{"compound": "MgCd2ZnSe4", "space_group": "P-42m", "method": "r2SCAN meta-GGA", "a-axis lattice constant [Å]": 5.967, "lattice constant c [Å]": 5.970, "density [g cm⁻³]": 4.925, "average nearest-neighbor distance ⟨dNN⟩ [Å]": 2.531}
{"compound": "Nb3Mo3RuRh", "space_group": "Pmm2", "method": "GGA-PBEsol", "θD from the mean sound velocity [K]": 406.4}
{"compound": "VNbWC3", "space_group": "I4mm", "system": "+0.5% axial strain in the [100] direction", "method": "PET-MAD-S 1.6 (machine-learned potential)", "strain-induced change in total energy [meV/atom]": 0.237, "axial stress under uniaxial loading (tensile positive) [GPa]": 1.503}
{"compound": "AlB3N3Sb", "space_group": "R3m", "system": "using the AlB3N3As cell parameters", "method": "r2SCAN meta-GGA", "mean density of states in a window of roughly ±0.2 eV centred on EF [states/eV per atom]": 0.134}
{"compound": "BaPdCuGa", "space_group": "R3m", "system": "-1.5% biaxial strain parallel to (0001)", "method": "r2SCAN meta-GGA", "V/N [Å^3/atom]": 23}
{"compound": "AlB2-type titanium diboride", "system": "+2.4% biaxial strain parallel to (10-10)", "method": "GGA-PBEsol", "min. optical phonon freq. at Γ (imag. as negative) [cm⁻¹]": 477.5}
{"compound": "BaCoF6", "space_group": "R-3m", "method": "PBEsol+SOC", "total magnetic moment per atom [μ_B/atom]": 0.1}
{"compound": "InB3P2Sb2", "space_group": "P3m1", "method": "PET-OMat-S (machine-learned potential)", "K0 [GPa]": 89}